Calculated properties

| compound | space group | system | functional | result |
|---|---|---|---|---|
| MnFe3Ge4 | R3 | on the lattice of MnFe3Si4 | PBEsol | mean nearest-neighbor separation 2.280 angstrom; average distance from the Ge site to its 13 nearest neighbors 2.540 angstrom |
| Co2NiAl5 | I4mm, No. 107 | +2.4% uniaxial strain along [100], other dimensions held | r2SCAN | mean nearest-neighbor separation 2.481 angstrom; shortest Co–neighbor distance in the first coordination shell 2.444 angstrom; distance from cobalt to the furthest atom in its first coordination sphere 3.112 angstrom |